harmonic transition-state theory on r²SCAN+rVV10//rev-vdW-DF2 gives Mo(CH2CHCHCH2)3* → Mo(CH2CHCHCH2)2(CH2CHCCH2)* + H* on Mo(110) already carrying 9.1 × 10¹⁴ NH/cm² (1.75 nm² of surface per periodic cell) (remark: the same calculation in rev-vdW-DF2 missed its lab check on clean surfaces' barriers; an adsorbed state may be short-lived; the layer has a lower arrangement that the search missed; may be too fast, as any rise to the separated fragments isn't counted) a base-10 logarithm of the forward reaction rate constant in s⁻¹ at 200 °C of 8.6, a base-10 logarithm of the forward reaction rate constant in s⁻¹ at 300 °C of 9.4 and a base-10 logarithm of the forward reaction rate constant in s⁻¹ at 400 °C of 10.0. harmonic transition-state theory on rev-vdW-DF2 predicts that the reaction Ru(Cp)* + O* → Ru* + cyclo[CH(O)CHCHCHCH]* on Ru(10-15) (remark: this method missed its lab check on barriers; an adsorbate's ring lies on the surface, and has nearly left its metal; the saddle is only one stage's, and another may be higher; the barrier may be far too high, as the path may not begin at the reactant's lowest pose; DFT didn't follow the whole path) has a common logarithm of the rate constant of the forward reaction in s⁻¹ per site, at 200 °C and unit coverages of -12.3, a common logarithm of the rate constant of the forward reaction in s⁻¹ per site, at 300 °C and unit coverages of -7.9 and a common logarithm of the rate constant of the forward reaction in s⁻¹ per site, at 400 °C and unit coverages of -4.8. harmonic transition-state theory on optB88-vdW//rev-vdW-DF2 predicts that the loss of H from Ir(acac)(CO)2* to give Ir(CH3C(O)CC(CH3)O)(CO)2* and H* on Ir(111) precovered by NH at 3.7 per nm² (1.61 nm² cell, acac: acetylacetonate) (remark: the same calculation in rev-vdW-DF2 missed its lab check on clean surfaces' barriers; the layer has a lower arrangement that the search missed; the barrier may be far too high, as the path may not begin at the reactant's lowest pose; the search may have missed a lower arrangement of the layer; may be too fast, as any rise to the separated fragments isn't counted) has a base-10 logarithm of the forward reaction rate constant in s⁻¹ at 200 °C of 0.7, a base-10 logarithm of the forward reaction rate constant in s⁻¹ at 300 °C of 2.7, a base-10 logarithm of the forward reaction rate constant in s⁻¹ at 400 °C of 4.2 and a log10 of the reactive sticking coefficient at 300 °C, neglecting site blocking by the layer of 0.0. harmonic transition-state theory on r²SCAN+rVV10//rev-vdW-DF2 gives the reaction Co(tmeda)Cl2* → CoCl2* + tmeda* on Si-terminated CoSi2(111) precovered with 5.4 CH3 per nm² (1.49 nm² cell, tmeda: tetramethylethylenediamine) (remark: the same calculation in rev-vdW-DF2 missed its lab check on clean surfaces' barriers; the surface itself rearranges; DFT didn't follow the whole path; may be too fast, as any rise to the separated fragments isn't counted) a base-10 logarithm of the forward reaction rate constant in s⁻¹ at 200 °C of 3.9, a base-10 logarithm of the forward reaction rate constant in s⁻¹ at 300 °C of 5.4 and a base-10 logarithm of the forward reaction rate constant in s⁻¹ at 400 °C of 6.4. harmonic transition-state theory on RPBE//rev-vdW-DF2 gives the reaction AlH3(N(CH3)3)* → AlH3* + N(CH3)3* on Al-terminated RuAl(100) precovered with 1.9 chd per nm² (1.61 nm² cell, chd: 1,3-cyclohexadiene) (remark: only an estimate, as no saddle converged; may be too fast, as any rise to the separated fragments isn't counted) a base-10 logarithm of the forward reaction rate constant in s⁻¹ at 200 °C of 10.5, a base-10 logarithm of the forward reaction rate constant in s⁻¹ at 300 °C of 11.2, a base-10 logarithm of the forward reaction rate constant in s⁻¹ at 400 °C of 11.7 and a log10 of the reactive sticking coefficient at 300 °C, neglecting site blocking by the layer of 0.0. harmonic transition-state theory on r²SCAN+rVV10//rev-vdW-DF2 predicts that the reaction cyclo[CH2CH2CH2CH2CH2]* → cyclo[CH2CH2CH2CH2CH]* + H* on Rh(100) (remark: the same calculation in rev-vdW-DF2 missed its lab check on barriers) has a base-10 logarithm of the forward reaction rate constant in s⁻¹ at 200 °C of 9.4, a base-10 logarithm of the forward reaction rate constant in s⁻¹ at 300 °C of 10.0, a base-10 logarithm of the forward reaction rate constant in s⁻¹ at 400 °C of 10.4, a base-10 logarithm of the per-site reverse rate constant in s⁻¹ at 300 °C and unit coverages of 6.8 and a log10 of the reactive sticking probability at 300 °C of 0.0. harmonic transition-state theory on rev-vdW-DF2 gives the reaction Ni(CH3N(CH2)CH2CH2N(CH3)CH3)* → Ni* + CH3N(CH2)CH2CH2N(CH3)CH3* on Al-terminated NiAl(100) (remark: this method missed its lab check on barriers; the barrier may be far too high, as the top wasn't joined to the reactant; no saddle, as the path falls straight to the products) a base-10 logarithm of the forward reaction rate constant in s⁻¹ at 200 °C of 5.8, a base-10 logarithm of the forward reaction rate constant in s⁻¹ at 300 °C of 7.1, a base-10 logarithm of the forward reaction rate constant in s⁻¹ at 400 °C of 8.0 and a base-10 logarithm of the per-site reverse rate constant in s⁻¹ at 300 °C and unit coverages of 9.9.